First-principles data

PBEsol predicts that GaInLu4N2 in P-6m2, #187 has an elastic constant C33 of 198.5 GPa, an elastic constant C44 of 65.55 GPa, a Poisson's ratio (Hill average) of 0.238, a longitudinal speed of sound in a polycrystal of 4.307 km/s, a transverse speed of sound in a polycrystal of 2.527 km/s and an elastic Debye temperature of 317.1 K.

HSE06 gives GaInBaO4 in Imma, #74 a volume of 15 Å³ per atom.

PET-OMat-S (machine-learned potential) predicts that InY4Te2S in I4/mmm, #139 has a formation energy of -1.2 eV per atom.

LDA predicts that a sheet of WMoO6 (-1% biaxial strain in its plane) (remark: doubtful) has an ionization energy of 9.0 eV.